{"formula": "aqueous [Cu(C2O4)(H2O)4] complex", "case": "octahedral, doublet, ligand bound by 2 carboxyl O; ligand, in any protonation state: oxalate", "xc": "B3LYP-D4/C-PCM with 12 explicit outer waters", "average Cu–O(carboxyl) bond length [Å]": 1.994, "mean Cu–O(water) bond distance [Å]": 2.210, "hydrogen-bond number NHB (donor: solute, acceptor: outer waters)": 7, "number of H-bonds accepted by the solute from the outer waters": 5}
{"formula": "aqueous [Cu(C3H2O4)(H2O)2]⁻ ion", "case": "T-shaped, singlet, ligand bound by 1 carboxyl O; ligand, in any protonation state: malonate", "xc": "B3LYP-D4/C-PCM with 12 explicit outer waters", "average Cu–O(carboxyl) bond length [Å]": 1.922, "mean Cu–O(water) bond distance [Å]": 2.179, "hydrogen-bond number NHB (donor: solute, acceptor: outer waters)": 2, "number of H-bonds accepted by the solute from the outer waters": 8}
{"formula": "[Cu(C2O4)2(H2O)]²⁻ in aqueous solution", "case": "square pyramidal, doublet, ligand bound by 4 carboxyl O; ligand, in any protonation state: oxalate", "xc": "B3LYP-D4/C-PCM with 12 explicit outer waters", "average Cu–O(carboxyl) bond length [Å]": 1.987, "mean Cu–O(water) bond distance [Å]": 2.250, "hydrogen-bond number NHB (donor: solute, acceptor: outer waters)": 2, "number of H-bonds accepted by the solute from the outer waters": 9}
{"formula": "aqueous [Cu(C3H2O4)(H2O)3] complex", "case": "square pyramidal, doublet, ligand bound by 2 carboxyl O; ligand, in any protonation state: malonate", "xc": "B3LYP-D4/C-PCM with 12 explicit outer waters", "average Cu–O(carboxyl) bond length [Å]": 1.958, "mean Cu–O(water) bond distance [Å]": 2.107, "hydrogen-bond number NHB (donor: solute, acceptor: outer waters)": 6, "number of H-bonds accepted by the solute from the outer waters": 6}
{"formula": "aqueous [Cu(C4H4O6)(H2O)3] complex", "case": "octahedral, doublet, ligand bound by 1 alcohol OH and 2 carboxyl O, protonated at alcohol O and coordinated alcohol O; ligand, in any protonation state: L-tartrate", "xc": "B3LYP-D4/C-PCM with 12 explicit outer waters", "average Cu–O(carboxyl) bond length [Å]": 1.984, "mean bond length from Cu to the ligand's alcohol OH [Å]": 2.478, "mean Cu–O(water) bond distance [Å]": 2.133, "hydrogen-bond number NHB (donor: solute, acceptor: outer waters)": 7, "number of H-bonds accepted by the solute from the outer waters": 5}